| formula | case | functional | remark | result |
|---|---|---|---|---|
| bare W(110) versus amorphous Si3N4 with 4.3 NH2 and 4.3 NH per nm² | initial uptake of HfI4 after the inhibitor (dimethylamino)trimethylsilane (100 Pa; a full layer wherever it stays), precursor at 10 Pa | transition-state theory on rev-vdW-DF2//r²SCAN+rVV10 (no better than guessing on published processes) | this method missed its lab check on sticking probabilities; first steps on ideal surfaces, not a film's selectivity; one patch of a glass that a learned potential made; the slab has a lower form; this approach missed its lab check on selectivity; uptake on Si3N4 may be too high; uptake on W(110) is rough | log10 of the ratio of the uptake rate on W(110) to that on Si₃N₄ at 150 °C -3.4; log10 of the ratio of the uptake rate on W(110) to that on Si₃N₄ at 250 °C -3.7; log10 of the ratio of the uptake rate on W(110) to that on Si₃N₄ at 350 °C -3.8 |
| the gas-phase ion-pair formation e⁻ + Bi(OH)3 → Bi(OH)2⁺ + OH⁻ + e⁻ | - | r²SCAN-D4//ωB97X-D3(BJ) | not checked against measurements | thermochemical threshold at 0 K 9.22 eV |
| amorphous In-Zn-O with In:Zn = 2:1 | O atom (bonded to 1 In and 2 Zn at 1.88 to 2.07 Å), quenched structure 2, no defects | HSE06 on r²SCAN geometries | such values missed their lab check; a learned potential made the glass; the sign means little, as η is near 1 | ¹⁷O quadrupolar coupling constant C_Q 2.54 MHz |
| amorphous Al2O3 with 7.2 OH per nm² | S atom (bonded to H and C, and to Al of the surface) of intact adsorbed MeSH, coverage 0.90 per nm² | r²SCAN ΔSCF on r²SCAN+rVV10 geometries | not checked against measurements; one small patch, and a learned potential made the glass; the surface is metastable, as it has a lower form | core-level S 2p3/2 binding-energy shift (relative to S bonded to H and C in gaseous MeSH) 0.16 eV; initial-state part of the S 2p3/2 shift (relative to S bonded to H and C in gaseous MeSH) 1.32 eV; final-state (screening) part of the S 2p3/2 shift (relative to S bonded to H and C in gaseous MeSH) -1.16 eV |